Q: What does r2SCAN give for AgAu₂Zn₂ [C2/m, No. 12]?
A: The elastic constant (C11) is 150 GPa, the elastic constant (C12) is 121 GPa, the elastic constant (C13) is 95.8 GPa, the elastic constant (C22) is 156 GPa, the elastic constant (C23) is 105 GPa and the elastic constant (C33) is 170 GPa.

Q: What does r2SCAN+rVV10 give for BaMnSnSe₄ [Fdd2, No. 43]?
A: The elastic constant (C44) is 12.3 GPa, the elastic constant (C55) is 18.9 GPa and the elastic constant (C66) is 12.5 GPa.

Q: What does r2SCAN give for BaBi₂Al₄O₁₂ [I4/m, No. 87]?
A: The elastic constant (C16) is 28.5 GPa.

Q: What does r2SCAN give for Ti₄Ru₅Ge [P4/mmm, No. 123]?
A: The elastic constant (C11) is 444 GPa, the elastic constant (C12) is 128 GPa, the elastic constant (C13) is 126 GPa, the elastic constant (C33) is 456 GPa, the elastic constant (C44) is 87.9 GPa and the elastic constant (C66) is 102 GPa.